Crystal & Space group & Method & net magnetic moment μ [Bohr magnetons per atom] \\
\hline
Al2CaSiC3 & P6_3mc, hexagonal & r²SCAN & 0.00 \\
KBaPt3AuTl2In2 & Pm & PBEsol & 0.00 \\
Nb2Sn2O7 & I-42d, tetragonal & r²SCAN & 0.00 \\
VBa2RbO5 & I4/mcm, tetragonal & r²SCAN & 0.00 \\